formula; symmetry; functional; R(450 nm) [%]; R(550 nm) [%]; R(633 nm) [%]; R(650 nm) [%]
Au5In2; C2/m, no. 12; r²SCAN; 74; 78; 78; 79
MoP4 (molybdenum tetraphosphide); C2/c, no. 15; r²SCAN; 42; 43; 46; 46
CsRb2AuO; P4/mmm; r2SCAN+rVV10; 14; 12; 11; 11
CuAuBe4; F-43m, no. 216; r²SCAN; 36; 44; 50; 51
Mg4MnTa3N8; R-3m, no. 166; r²SCAN; 22; 23; 19; 17
YPd2In2; P4/nmm; r²SCAN; 41; 47; 61; 64
CuIn3Sn; C2/m, no. 12; r²SCAN; 81; 82; 83; 83
HfZr2Zn; P4/mmm, no. 123; r²SCAN; 44; 59; 64; 64
Y2ScZnN; P4/mmm, no. 123; r²SCAN; 47; 46; 45; 46
AgAuZn6; R-3; r²SCAN; 71; 69; 65; 65
Mg2PdAu4Zn; P4/mmm, no. 123; r²SCAN; 65; 67; 69; 71
La4Pb3; I-43d, no. 220; r²SCAN; 44; 45; 46; 46